hexagonal SiP2O7 (P6_3/m) | r²SCAN | highest infrared-active longitudinal optical mode frequency: 1291 cm^-1
orthorhombic barium aluminum nitride Ba3Al2N4 (Pnna) | r²SCAN | highest infrared-active longitudinal optical mode frequency: 716 cm^-1
tetragonal In2TeSe4 (I4/m) | r2SCAN and r2SCAN+rVV10 | highest infrared-active longitudinal optical mode frequency: 224 cm^-1
monoclinic strontium hafnium tin oxide Sr2HfSnO6 (P2_1/c) | r²SCAN | highest infrared-active longitudinal optical mode frequency: 727 cm^-1
monoclinic calcium zinc fluoride CaZn3F8 (Cm) | r²SCAN | highest infrared-active longitudinal optical mode frequency: 546 cm^-1
monoclinic Lu2Na2B2TeO10 (P2_1/c) | r²SCAN | highest infrared-active longitudinal optical mode frequency: 1469 cm^-1
triclinic barium tantalum fluoride BaTa2F12 (P1) | r²SCAN | highest infrared-active longitudinal optical mode frequency: 720 cm^-1
tetragonal hafnium zirconium oxide HfZrO4 (I4_1md) | r²SCAN | highest infrared-active longitudinal optical mode frequency: 735 cm^-1
orthorhombic LaC6N9 (Cmcm) | r²SCAN | highest infrared-active longitudinal optical mode frequency: 2340 cm^-1
tetragonal magnesium beryllium tin arsenide MgBeSn2As4 (I-4) | r2SCAN and r2SCAN+rVV10 | highest infrared-active longitudinal optical mode frequency: 494 cm^-1
BaB2S3O13 (Pnma) | r²SCAN | highest infrared-active longitudinal optical mode frequency: 1380 cm^-1
V(PO4)F (C2/c) | r2SCAN+U and HSE06 | highest infrared-active longitudinal optical mode frequency: 1200 cm^-1